Simulation summary

monoclinic MoWNbSe6 in Cm, As on the Se site (AsSe) (site 3 of 6), 1/18 substitution by rev-vdW-DF2 -> average DOS within approximately ±0.4 eV of the Fermi level 0.419 states/eV per atom